Calculated properties

| Compound | Space group | Functional | Atomic volume [Å^3/atom] |
|---|---|---|---|
| Co3 Ir1 Ni2 | P2/m, No. 10 | PET-OMat-S (machine-learned potential) | 11.6 |
| Ge1 In2 Mg1 N4 | I-42m, No. 121 | DFT (PBEsol) | 13.6 |